Simulation summary

According to transition-state theory on optB88-vdW//r2SCAN+rVV10, (1-ethyl-1,4-cyclohexadiene)(ethylbenzene)ruthenium adsorbed on a full inhibitor layer of bis(dimethylamino)dimethylsilane (bound by SiMe2(NMe2)2 + H* → SiC4H12N* + C2H7N; 2.1 per nm²) on amorphous SiO2 film surface with an areal OH density of 4.1/nm² (supercell area of 1.45 nm²) (remark: not checked against measurements; one patch of a glass that a learned potential made; the slab has a lower form; with estimated vibrations) has a Arrhenius activation energy of molecular desorption (250 °C) of 1.10 eV, a log10 of the rate constant of molecular desorption in s⁻¹ (150 °C) of 6.0, a log10 of the rate constant of molecular desorption in s⁻¹ (250 °C) of 8.5 and a log10 of the rate constant of molecular desorption in s⁻¹ (350 °C) of 10.2.